crystal, symmetry, system, method, remark, result, lab value
InGaN2, P-3m1, -, LDA, doubtful: it includes the strain energy of another functional's geometry, E_f -0.12 eV atom⁻¹, -
V3Al, "Cmcm, #63", -, r2SCAN, "doubtful: the average over energy may be far from the value at the Fermi level itself, and can even change the other way", density of states within about 0.2 eV of the Fermi energy 0.651 states/eV per atom, -
CoCuInSb, "P2/m, #10", uniaxial strain ε = +1.6% along [010], PBEsol+DMFT, -, largest long-lived d-shell local moment in the paramagnetic state 0.244 Bohr magnetons; largest instantaneous d-shell magnetic moment 1.419 Bohr magnetons; effective mass enhancement 1.337, -
CuAlTe2, "I-42d, #122", uniaxial strain ε = -2.25% along [001], GLLB-SC, -, hole effective mass (harmonic mean over directions) 0.320 m0, -
1T-PtSe2, P-3m1, -1% uniaxial strain along [11-20], HSE06+D3(BJ), -, calculated band-gap energy 0.00 eV, "PtSe2 (1T, P-3m1): band gap 0.62 eV (film, bilayer, scanning tunneling spectroscopy)"
InAl5PAs5, "Pmm2, #25", -, SevenNet-l3i5+D3(BJ) (machine-learned potential), -, cell volume per atom 23.3 Å³/atom, -
NbNi, "P4/mmm, #123", -, r2SCAN, -, mass density 8.974 g/cm³; mean nearest-neighbor separation 2.702 Å; lattice parameter a 2.717 Å; unit-cell parameter c 3.801 Å; mean Ni-site bond distance (CN = 12) 2.707 Å, -
Hf4Se, Pm-3m, -, MACE-MPA-0 (machine-learned potential), -, polycrystalline shear modulus in the Voigt-Reuss-Hill approximation 40.45 GPa; E_VRH 109.3 GPa; single-crystal elastic constant C11 269.1 GPa; single-crystal elastic constant C12 49.54 GPa; single-crystal elastic constant C44 17.57 GPa; νH 0.351, -
ordered Ba0.25Ca0.75O, "Cmmm, #65", -, HSE06, -, calculated band-gap energy 4.30 eV, -
ordered AlP0.5As0.5, "R3m, #160", -, mBEEF, -, hole effective mass (harmonic mean over directions) 0.322 m0, -
ordered In0.5Ga0.5As, "P3m1, #156", +1.6% isotropic strain within the (10-10) plane, PET-MAD-S 1.6 (machine-learned potential), -, cell volume per atom 26.2 Å³/atom, -
AlNb2Mo, Immm, -, PET-OMat-S (machine-learned potential), -, B0 161 GPa, -
Ca2RuCuO6, "R3, #146", lattice fixed to that of Ca2RuAgO6, HLE16, -, max. atomic spin moment ms 1.366 Bohr magnetons, -
MoZrSnSe6, "P312, #149", -, r2SCAN+rVV10, -, single-crystal elastic constant C44 14.94 GPa; νH 0.256, -
VFe2Pt2, C2/m, -2% uniaxial strain along [010], PET-OMat-S (machine-learned potential), -, "E_strained − E_unstrained 1.410 meV/atom; σ (uniaxial, tension positive) -1.582 GPa", -
ordered AlSb0.5As0.5, "P-6m2, #187", -, PBEsol, -, density of states within about 0.4 eV of the Fermi energy 0.336 states/eV per atom, -